monoclinic HfNbNO<sub>3</sub>(100) slab (P2<sub>1</sub>), 5.0 Å film by PBE0@PBE -> electron affinity 3.68 eV